Calculated properties

Cu2MgSiSe0.417S3.583 in Pmn2_1, #31, chemically disordered alloy / DFT (r2SCAN) / cell volume per atom: 18.9 Å3/atom
PbxZn1−xTe (x = 0.733) in Fm-3m, #225, chemically disordered alloy / r²SCAN+rVV10 (remark: The cell didn't keep the structure that is given, since its atoms moved up to 1.1 Å from their sites, so its values are those of a distorted form) / cell volume per atom: 32.6 Å3/atom
barium gadolinium cobalt oxide (BaGdCo2O5) in P4/mmm, #123 / DFT (r2SCAN) / cell volume per atom: 12.7 Å3/atom
STe2Y in Cmcm, #63 / r²SCAN+rVV10 / cell volume per atom: 26.7 Å3/atom
InN1−xSbx (x = 0.068) in P6_3mc, #186, chemically disordered alloy / DFT (r2SCAN) / cell volume per atom: 16.5 Å3/atom
Ni1.5Mn1.5V2O8 in Cmce, #64, chemically disordered alloy / r²SCAN+U / cell volume per atom: 11.3 Å3/atom
VxTi1−xO2 (x = 0.5) in Pnma, #62, chemically disordered alloy / r²SCAN+U / cell volume per atom: 11.1 Å3/atom
LaCo4Zn in P-6m2 / DFT (r2SCAN) / cell volume per atom: 14.9 Å3/atom
CNb2Se2 in R-3m, #166 / r²SCAN+rVV10 / cell volume per atom: 17.5 Å3/atom
Mg4ZnO5 in C2/m / DFT (r2SCAN) / cell volume per atom: 9.4 Å3/atom
Cu0.625Ag0.375GaS2 in I-42d, random alloy / DFT (r2SCAN) / cell volume per atom: 19.6 Å3/atom
Sr(InxY1−x)2O4 (x = 0.375) in Pnma, #62, chemically disordered alloy / DFT (r2SCAN) / cell volume per atom: 14.1 Å3/atom
gallium aluminum nitride (GaAl3N4) in Cm, #8 / DFT (r2SCAN) / cell volume per atom: 10.7 Å3/atom
Ti0.25Zr0.75B2 in P6/mmm, random alloy / DFT (r2SCAN) / cell volume per atom: 9.9 Å3/atom
CdxSn1−xS (x = 0.625) in P6_3mc, #186, chemically disordered alloy / r²SCAN+rVV10 (remark: The cell didn't keep the structure that is given, since its atoms moved up to 1.9 Å from their sites and it was strained by 5%, so its values are those of a distorted form) / cell volume per atom: 25.7 Å3/atom
SrxCa1−xTa2O6 (x = 0.75) in Pnma, #62, chemically disordered alloy / DFT (r2SCAN) / cell volume per atom: 13.0 Å3/atom